DFT results

compound; symmetry; case; functional; remark; result
W3V2C5; P-6m2, #187; -; PBEsol+DMFT; -; "maximum long-time d-shell magnetic moment in the paramagnetic phase 0.227 Bohr magnetons; largest instantaneous d-shell moment m_inst 1.749 Bohr magnetons; m*/m_band 1.177"
CaMnCr4Se8; F-43m; +1% uniaxial strain along [111], other dimensions held; PBEsol+DMFT; -; "maximum long-time d-shell magnetic moment in the paramagnetic phase 4.802 Bohr magnetons; largest instantaneous d-shell moment m_inst 4.823 Bohr magnetons"
TiZnIn2; P4/mmm; -; PBEsol+DMFT; -; "maximum long-time d-shell magnetic moment in the paramagnetic phase 0.165 Bohr magnetons; largest instantaneous d-shell moment m_inst 1.709 Bohr magnetons; m*/m_band 1.195"
Zr2Ru3GeSi3; Amm2; -; PBEsol+DMFT; -; "maximum long-time d-shell magnetic moment in the paramagnetic phase 0.078 Bohr magnetons; largest instantaneous d-shell moment m_inst 1.485 Bohr magnetons; m*/m_band 1.095"
Mn2Fe3; C2/m, #12; -; PBEsol+DMFT; -; "maximum long-time d-shell magnetic moment in the paramagnetic phase 1.527 Bohr magnetons; largest instantaneous d-shell moment m_inst 2.409 Bohr magnetons"
Mn4Pt3Ni; P4/mmm, #123; -; PBEsol+DMFT; -; "maximum long-time d-shell magnetic moment in the paramagnetic phase 3.992 Bohr magnetons; largest instantaneous d-shell moment m_inst 4.088 Bohr magnetons"
SrNiCuAl; R3m, #160; -; PBEsol+DMFT; -; "maximum long-time d-shell magnetic moment in the paramagnetic phase 0.038 Bohr magnetons; largest instantaneous d-shell moment m_inst 0.922 Bohr magnetons; m*/m_band 1.104"
RuB; Immm, #71; -; PBEsol+DMFT; -; "maximum long-time d-shell magnetic moment in the paramagnetic phase 0.083 Bohr magnetons; largest instantaneous d-shell moment m_inst 1.512 Bohr magnetons; m*/m_band 1.136"
MgCuF4; P2_1/c, #14; lattice parameters set to MgAgF4 values; PBEsol+DMFT; -; "maximum long-time d-shell magnetic moment in the paramagnetic phase 0.981 Bohr magnetons; largest instantaneous d-shell moment m_inst 0.993 Bohr magnetons"
ZrV2; I4/mmm, #139; -; PBEsol+DMFT; -; "maximum long-time d-shell magnetic moment in the paramagnetic phase 0.340 Bohr magnetons; largest instantaneous d-shell moment m_inst 1.950 Bohr magnetons; m*/m_band 1.304"
Zr2Co2Ag; Immm, #71; -; PBEsol+DMFT; -; "maximum long-time d-shell magnetic moment in the paramagnetic phase 0.229 Bohr magnetons; largest instantaneous d-shell moment m_inst 1.454 Bohr magnetons; m*/m_band 1.287"
Sr2MnWO6; I4/m, #87; -; PBEsol+DMFT; not the ground state; "maximum long-time d-shell magnetic moment in the paramagnetic phase 4.776 Bohr magnetons; largest instantaneous d-shell moment m_inst 4.799 Bohr magnetons"
TiRuIrAl; F-43m; -; PBEsol+DMFT; -; "maximum long-time d-shell magnetic moment in the paramagnetic phase 0.020 Bohr magnetons; largest instantaneous d-shell moment m_inst 1.504 Bohr magnetons"
Ti6Sn2O; Fm-3m, #225; -; PBEsol+DMFT; -; "maximum long-time d-shell magnetic moment in the paramagnetic phase 0.337 Bohr magnetons; largest instantaneous d-shell moment m_inst 1.682 Bohr magnetons; m*/m_band 1.414"
Ba3NiO4; R-3c, #167; -; PBEsol+DMFT; -; "maximum long-time d-shell magnetic moment in the paramagnetic phase 1.883 Bohr magnetons; largest instantaneous d-shell moment m_inst 1.927 Bohr magnetons"
CrNi5; P4/mmm, #123; -; PBEsol+DMFT; -; "maximum long-time d-shell magnetic moment in the paramagnetic phase 0.455 Bohr magnetons; largest instantaneous d-shell moment m_inst 2.118 Bohr magnetons; m*/m_band 1.959"